Simulation summary

1. TaNb₂MoCo₈ [P3m1]: HISS (remark: doubtful: the cell isn't fully relaxed) net moment 1.65 μB per atom
2. Fe3CoNi12 [P4/mmm]: r2SCAN net moment 1.27 μB per atom
3. Co₂Al₃ [I4/mmm]: PBEsol+SOC net moment 0.21 μB per atom
4. MnFe₂ [Fmmm], (001)-plane biaxial strain: -0.8%: LDA (VWN) net moment 1.57 μB per atom